Calculated properties

HSE06 predicts that Al on Hf's site next to N on O's site in monoclinic HfO2 (P21/c) (charge +1, spin 1/2, on the O site with 3 Hf at a mean 2.08 Å, about C1 symmetry, nucleus: O with 1 N at 1.37 Å and 2 Hf at 2.06 to 2.18 Å, 1.37 Å from the atom with the most spin) (remark: this charge is never the stable one) has a smallest-magnitude principal value of the ¹⁷O hyperfine tensor of 10.4 MHz, a ¹⁷O HFC principal value A<sub>ii</sub> (second largest in magnitude) of 14.0 MHz, a principal component of A(¹⁷O) with the largest absolute value of -79.2 MHz and a core contribution to the ¹⁷O Fermi contact term of 23.6 MHz.
r2SCAN+rVV10 gives polar orthorhombic (Pca21) ZrO2 with Ba on 6.25% of the cation sites and compensating vacancies on 3.12% of the O sites ((111) film at 0% biaxial strain, one quasi-random Zr30Ba2O62 cell, single domain, axis 1 the long one and 3 along the polarization as counted from fluorite) (remark: not checked against measurements) a piezoelectric tensor element e33 of -1.75 C m⁻², a piezoelectric tensor element e31 of -1.60 C m⁻², a piezoelectric tensor element e32 of -2.32 C m⁻², a piezoelectric tensor element e15 of -0.33 C m⁻² and a piezoelectric tensor element e24 of 0.52 C m⁻².